Crystal; Space group; Case; Theory; Remark; Result
3C-SiC; F4̄3m, No. 216; H(C) center; r2SCAN with HSE06 band edges; an unsure finite-size correction; "zero-phonon line for electron capture in charge state +3 1.28 eV; reorganization energy for electron capture by the q = +3 defect 0.59 eV; average phonon energy for electron capture in charge state +3 49 meV; lower limit of the Huang-Rhys parameter for electron capture at q = +3 11.9; classical barrier for nonradiative electron capture in the +3 charge state 0.20 eV; free-to-bound emission linewidth at 300 K (electron capture in charge state +3) 0.47 eV"
macedonite (PbTiO₃); -; Co(Pb) center; r2SCAN with HSE06 band edges; this method missed its lab check on levels; "zero-phonon line for electron capture in charge state +1 1.77 eV; reorganization energy for electron capture by the q = +1 defect 1.38 eV; average phonon energy for electron capture in charge state +1 57 meV; lower limit of the Huang-Rhys parameter for electron capture at q = +1 24.3; classical barrier for nonradiative electron capture in the +1 charge state 0.03 eV"
hexagonal La₂O₃; -; Mo(La) center; r2SCAN with HSE06 band edges; -; "zero-phonon line for electron capture in charge state +3 2.73 eV; reorganization energy for electron capture by the q = +3 defect 1.08 eV; average phonon energy for electron capture in charge state +3 75 meV; lower limit of the Huang-Rhys parameter for electron capture at q = +3 14.4; classical barrier for nonradiative electron capture in the +3 charge state 0.64 eV; free-to-bound emission linewidth at 300 K (electron capture in charge state +3) 0.71 eV"
HfO₂; P4₂/nmc, No. 137; Tiᵢ center; r2SCAN with HSE06 band edges; "a lower state may be missing; a charge may not be stable"; "zero-phonon transition energy for hole capture by the q = +3 defect 3.48 eV; E_rel (h⁺ capture at q = +3) 1.21 eV; mean energy of the phonons coupled to hole capture by a centre of charge +3 60 meV; ΔEb (classical, nonradiative hole capture, q = +3) 1.06 eV; emission linewidth at 300 K for hole capture by the +3 charge state 0.70 eV"
α-Si₃N₄; -; Mg(Si) center, at the 6c position, 4 × N at ⟨d⟩ = 1.73 Å; HSE06; -; "zero-phonon line for electron capture in charge state -1 4.63 eV; reorganization energy for electron capture by the q = -1 defect 0.85 eV; average phonon energy for electron capture in charge state -1 92 meV; lower limit of the Huang-Rhys parameter for electron capture at q = -1 9.2; classical barrier for nonradiative electron capture in the -1 charge state 4.20 eV; PL peak position for radiative electron capture by the -1 charge state 3.78 eV"
alpha-As2Te3; C2/m; Sn on Te's site, on the 4i site with 3 As neighbours at a mean 2.80 Å; HSE06; "a charge may not be stable; this method missed its lab check on levels"; zero-phonon transition energy for hole capture by the q = -1 defect 0.45 eV
2H-WSe₂; -; Rh(W) center; r2SCAN+rVV10 with HSE06 band edges; -; "zero-phonon transition energy for hole capture by the q = -1 defect 0.81 eV; E_rel (h⁺ capture at q = -1) 0.11 eV; mean energy of the phonons coupled to hole capture by a centre of charge -1 15 meV; ΔEb (classical, nonradiative hole capture, q = -1) 1.18 eV; emission linewidth at 300 K for hole capture by the -1 charge state 0.18 eV"
ordered Sc₀.₁₂₅Al₀.₈₇₅N; Cm, No. 8; Fe(Sc) center, alloy with ordered site occupancies; HSE06; this method missed its lab check on levels; "zero-phonon transition energy for hole capture by the q = -1 defect 3.57 eV; E_rel (h⁺ capture at q = -1) 0.67 eV; mean energy of the phonons coupled to hole capture by a centre of charge -1 88 meV; lower-bound estimate of the Huang–Rhys parameter S for hole trapping in charge state -1 7.7; ΔEb (classical, nonradiative hole capture, q = -1) 3.14 eV; PL peak position for radiative hole capture by the -1 charge state 2.90 eV"